DFT results

Task: estimate the ωB97M-V//ωB97X-D3(BJ) result for the gas-phase dissociative electron attachment e⁻ + Ta(NEt)Br3 → Ta(NEt)Br2 + Br⁻ (remark: not checked against measurements).
Answer: thermochemical threshold energy at 0 K 0.89 eV

Task: estimate the HSE06 ΔSCF on r2SCAN+rVV10 geometries result for an O atom (bonded to C and Si, and to Si of the surface; O-C 1.43 Å, O-Si 1.85 Å, O-surface Si 1.87 Å) of intact adsorbed Si(nPr)(OMe)3 on dehydrated amorphous SiO2 surface exposing strained silicon atoms and bearing 1.4 free OH groups per square nanometer (adsorbed at an areal density of 0.69/nm²) (remark: not checked against measurements; one small patch, and a learned potential made the glass; the surface is metastable, as it has a lower form).
Answer: core-level O 1s binding-energy shift (relative to O bonded to C and Si in gaseous Si(nPr)(OMe)3) 1.26 eV